First-principles data

the first transition state in the aqueous cleavage of the Si-O bond of Si(CH3)3-OSiH3 (a cluster model of a low-k organosilicate) by acetic acid (3 further explicit waters, etchant at 1 mol/L, associative path; at this point: Si-O forms) was studied in ωB97M-V/SMD//B3LYP-D4, where its Si–O(leaving group) Wiberg bond index equals 0.47, its partial charge on the central Si from IAO population analysis equals 1.49 e, its IAO-derived partial atomic charge on the O being displaced equals -0.99 e and its bond order (Wiberg) of the nascent Si–O bond equals 0.26.
Within ωB97M-V/SMD//B3LYP-D4, the third transition state in the aqueous cleavage of the Si-O bond of Si(OH)2F-OSi(OH)3 (a cluster model of SiO2) by H3PO4 with H3O⁺ (3 further explicit waters, etchant at 1 mol/L, its parts already together, associative path; at this point: Si-O breaks) is found to have a Si–O(leaving group) Wiberg bond index of 0.20, a partial charge on the central Si from IAO population analysis of 1.97 e and an IAO-derived partial atomic charge on the O being displaced of -0.87 e.
Within ωB97M-V/SMD//B3LYP-D4, the first transition state (TS1) in the aqueous reaction of F⁻ with Si(OH)₃-OSiH₃ (SiO₂ model cluster, Si-O scission) (4 further explicit waters, etchant at 1 mol/L, associative path; at this point: Si-F forms) is found to have a Si–O(leaving group) Wiberg bond index of 0.64, a partial charge on the central Si from IAO population analysis of 1.90 e, an IAO-derived partial atomic charge on the O being displaced of -1.03 e and a bond order (Wiberg) of the nascent Si–F bond of 0.23.
Within ωB97M-V/SMD//B3LYP-D4, the second transition state in the aqueous cleavage of the Si-O bond of Si(OH)-O at a corner of the prism Si6O9, on the edge between its two triangles, whose other corners bear H (a cluster model of SiO2) by HF (3 further explicit waters, etchant at 1 mol/L, associative path; at this point: 2 H transfers) is found to have a Si–O(leaving group) Wiberg bond index of 0.37, a partial charge on the central Si from IAO population analysis of 1.92 e and an IAO-derived partial atomic charge on the O being displaced of -0.88 e.
the transition state in the aqueous cleavage of the Si-O bond of Si(OSiH3)2(OH)-OSiH3 (a cluster model of SiO2) by HCl (3 further explicit waters, etchant at 1 mol/L, its parts already together, direct path with no adduct; at this point: Si-Cl forms, Si-O breaks and 2 H transfers) was studied in ωB97M-V/SMD//B3LYP-D4, where its Si–O(leaving group) Wiberg bond index equals 0.19, its partial charge on the central Si from IAO population analysis equals 1.76 e, its IAO-derived partial atomic charge on the O being displaced equals -0.87 e and its bond order (Wiberg) of the nascent Si–Cl bond equals 0.69.
Within ωB97M-V/SMD//B3LYP-D4, the first intermediate in the aqueous cleavage of the Si-O bond of SiF3-OSi(NH2)3 (a cluster model of silicon oxynitride) by OH⁻ (3 further explicit waters, etchant at 1 mol/L, associative path; at this point: adduct) is found to have a Si–O(leaving group) Wiberg bond index of 0.72, a partial charge on the central Si from IAO population analysis of 2.03 e and an IAO-derived partial atomic charge on the O being displaced of -1.02 e.
the first transition state in the aqueous cleavage of the Si-O bond of Si(OH)3-OGa(OH)2(H2O) (a cluster model of a silicate of Ga) by HF2⁻ (3 further explicit waters, etchant at 1 mol/L, associative path; at this point: Si-F forms) was studied in ωB97M-V/SMD//B3LYP-D4, where its Si–O(leaving group) Wiberg bond index equals 0.77, its partial charge on the central Si from IAO population analysis equals 1.89 e, its IAO-derived partial atomic charge on the O being displaced equals -1.02 e and its bond order (Wiberg) of the nascent Si–F bond equals 0.24.
Within ωB97M-V/SMD//B3LYP-D4, the first transition state in the aqueous cleavage of the Si-O bond of Si(OSiH3)2F-OSiH3 (a cluster model of SiO2) by water (helped by F⁻) (3 further explicit waters, etchant at 1 mol/L, associative path; at this point: Si-O forms) is found to have a Si–O(leaving group) Wiberg bond index of 0.74, a partial charge on the central Si from IAO population analysis of 1.95 e, an IAO-derived partial atomic charge on the O being displaced of -1.01 e and a bond order (Wiberg) of the nascent Si–O bond of 0.20.
the second intermediate in the aqueous cleavage of the Si-O bond of SiF3-OSi(OH)3 (a cluster model of SiO2) by H3PO4 with H3O⁺ (3 further explicit waters, etchant at 1 mol/L, its parts already together, associative path; at this point: adduct) was studied in ωB97M-V/SMD//B3LYP-D4, where its Si–O(leaving group) Wiberg bond index equals 0.55, its partial charge on the central Si from IAO population analysis equals 1.96 e and its IAO-derived partial atomic charge on the O being displaced equals -1.02 e.
Within ωB97M-V/SMD//B3LYP-D4, the third transition state in the aqueous cleavage of the Si-O bond of SiF3-OSi(OH)F2 (a cluster model of SiO2) by water (3 further explicit waters, in pure water, associative path; at this point: Si-O breaks and H transfer) is found to have a Si–O(leaving group) Wiberg bond index of 0.30, a partial charge on the central Si from IAO population analysis of 2.04 e and an IAO-derived partial atomic charge on the O being displaced of -0.90 e.
Within ωB97M-V/SMD//B3LYP-D4, the second transition state in the aqueous cleavage of the Si-O bond of Si(OH)3-OCH3 (a cluster model of deposited SiO2) by HF2⁻ (3 further explicit waters, etchant at 1 mol/L, associative path; at this point: H transfer) is found to have a Si–O(leaving group) Wiberg bond index of 0.47, a partial charge on the central Si from IAO population analysis of 1.91 e and an IAO-derived partial atomic charge on the O being displaced of -0.66 e.
the first transition state in the aqueous cleavage of the Si-O bond of Si(CH3)2-O in the ring Si(CH3)2O(SiH2O)2 (a cluster model of a low-k organosilicate) by F⁻ (3 further explicit waters, etchant at 1 mol/L, associative path; at this point: Si-F forms) was studied in ωB97M-V/SMD//B3LYP-D4, where its Si–O(leaving group) Wiberg bond index equals 0.69, its partial charge on the central Si from IAO population analysis equals 1.68 e, its IAO-derived partial atomic charge on the O being displaced equals -1.00 e and its bond order (Wiberg) of the nascent Si–F bond equals 0.23.
the third transition state in the aqueous cleavage of the Si-O bond of Si(OH)3-OH by HF with H3PO4 (3 further explicit waters, etchant at 1 mol/L, its parts already together, associative path; at this point: Si-O breaks) was studied in ωB97M-V/SMD//B3LYP-D4, where its Si–O(leaving group) Wiberg bond index equals 0.22, its partial charge on the central Si from IAO population analysis equals 1.96 e and its IAO-derived partial atomic charge on the O being displaced equals -0.75 e.
the second TS of hydrolytic Si–O bond scission by H2O in aqueous Si(OSiH₃)(OH)₂-OSiH₃ (a molecular model of SiO₂) (3 further explicit waters, in pure water, associative path; at this point: 2 H transfers) was studied in ωB97M-V/SMD//B3LYP-D4, where its Si–O(leaving group) Wiberg bond index equals 0.55, its partial charge on the central Si from IAO population analysis equals 1.86 e and its IAO-derived partial atomic charge on the O being displaced equals -1.03 e.
the first transition state in the aqueous cleavage of the Si-O bond of Si(OH)3-OSiH3 (a cluster model of SiO2) by NH2OH (by its O) (3 further explicit waters, etchant at 1 mol/L, associative path; at this point: Si-O forms) was studied in ωB97M-V/SMD//B3LYP-D4, where its Si–O(leaving group) Wiberg bond index equals 0.65, its partial charge on the central Si from IAO population analysis equals 1.89 e, its IAO-derived partial atomic charge on the O being displaced equals -1.03 e and its bond order (Wiberg) of the nascent Si–O bond equals 0.19.
TS2 for Si–O cleavage in Si(OH)F₂-OSiH₃ (SiO₂ cluster model) by F⁻ in water (1 further explicit water, etchant at 1 mol/L, associative path; at this point: Si-O breaks and H transfer) was studied in ωB97M-V/SMD//B3LYP-D4, where its Si–O(leaving group) Wiberg bond index equals 0.12, its partial charge on the central Si from IAO population analysis equals 2.09 e and its IAO-derived partial atomic charge on the O being displaced equals -1.07 e.
Within ωB97M-V/SMD//B3LYP-D4, the intermediate in the aqueous cleavage of the Si-O bond of Si(OH)3-OSi(OH)3 (a cluster model of SiO2) by water (helped by ethylenediamine) (3 further explicit waters, etchant at 1 mol/L, associative path; at this point: adduct) is found to have a Si–O(leaving group) Wiberg bond index of 0.65, a partial charge on the central Si from IAO population analysis of 1.86 e and an IAO-derived partial atomic charge on the O being displaced of -1.04 e.
Within ωB97M-V/SMD//B3LYP-D4, the fourth transition state in the aqueous cleavage of the Si-O bond of Si(OSiH3)3-OH (a cluster model of SiO2) by water (3 further explicit waters, in pure water, associative path; at this point: Si-O breaks) is found to have a Si–O(leaving group) Wiberg bond index of 0.23, a partial charge on the central Si from IAO population analysis of 1.88 e and an IAO-derived partial atomic charge on the O being displaced of -0.75 e.
Within ωB97M-V/SMD//B3LYP-D4, the second transition state in the aqueous cleavage of the Si-O bond of Si(OSiH3)2(NH2)-OSiH3 (a cluster model of silicon oxynitride) by F⁻ (3 further explicit waters, etchant at 1 mol/L, associative path; at this point: Si-O breaks) is found to have a Si–O(leaving group) Wiberg bond index of 0.14, a partial charge on the central Si from IAO population analysis of 1.91 e and an IAO-derived partial atomic charge on the O being displaced of -1.04 e.
Within ωB97M-V/SMD//B3LYP-D4, the second transition state in the aqueous cleavage of the Si-O bond of Si(OH)3-OHf(OH)3 (a cluster model of a silicate of Hf) by water (helped by H3PO4) (3 further explicit waters, etchant at 1 mol/L, associative path; at this point: H transfer) is found to have a Si–O(leaving group) Wiberg bond index of 0.63, a partial charge on the central Si from IAO population analysis of 1.86 e and an IAO-derived partial atomic charge on the O being displaced of -0.91 e.
Within ωB97M-V/SMD//B3LYP-D4, the second transition state in the aqueous cleavage of the Si-O bond of Si-OH at a corner of the cage Si4O6, whose other corners bear H (a cluster model of SiO2) by HF (3 further explicit waters, etchant at 1 mol/L, associative path; at this point: H transfer) is found to have a Si–O(leaving group) Wiberg bond index of 0.52, a partial charge on the central Si from IAO population analysis of 1.93 e and an IAO-derived partial atomic charge on the O being displaced of -0.76 e.
the second intermediate in the aqueous cleavage of the Si-O bond of Si(OSiH3)2F-OSiH3 (a cluster model of SiO2) by water (helped by F⁻) (3 further explicit waters, etchant at 1 mol/L, associative path; at this point: adduct) was studied in ωB97M-V/SMD//B3LYP-D4, where its Si–O(leaving group) Wiberg bond index equals 0.64, its partial charge on the central Si from IAO population analysis equals 1.89 e and its IAO-derived partial atomic charge on the O being displaced equals -1.00 e.
Within ωB97M-V/SMD//B3LYP-D4, the first intermediate in the aqueous cleavage of the Si-O bond of Si(OH)2-O in the ring Si(OH)2O(SiH2O)4 (a cluster model of SiO2) by water (helped by H3PO4) (3 further explicit waters, etchant at 1 mol/L, associative path; at this point: adduct) is found to have a Si–O(leaving group) Wiberg bond index of 0.66, a partial charge on the central Si from IAO population analysis of 1.88 e and an IAO-derived partial atomic charge on the O being displaced of -1.01 e.
the transition state in the aqueous cleavage of the Si-O bond of Si(CH3)3-OSiH3 (a cluster model of a low-k organosilicate) by acid hydrolysis with H3O⁺ (3 further explicit waters, etchant at 1 mol/L, direct path with no adduct; at this point: Si-O forms, Si-O breaks and 2 H transfers) was studied in ωB97M-V/SMD//B3LYP-D4, where its Si–O(leaving group) Wiberg bond index equals 0.46, its partial charge on the central Si from IAO population analysis equals 1.52 e, its IAO-derived partial atomic charge on the O being displaced equals -0.84 e and its bond order (Wiberg) of the nascent Si–O bond equals 0.14.